Calculated properties

With r²SCAN+rVV10, we obtain for a surface Mo atom (bonded to 2 O and 10 Mo, and to S of the adsorbate; 1.1 Å below the adsorbate-free surface's top heavy atom) beside reacted H2S (split into SH (on Mo) and H (on Mo)) on Mo(110) surface with a 1/2 ML (2×1) oxygen overlayer in threefold sites (adsorbed at an areal density of 0.89/nm²) (remark: other products may be lower) a d_min(Mo–O) of 2.05 Å, a longest Mo–O bond length of 2.06 Å, a minimum bond distance r_min(Mo–Mo) of 2.67 Å, a maximum Mo–Mo bond length of 3.17 Å and an interatomic distance of the Mo-S bond (substrate to adsorbate) of 2.73 Å.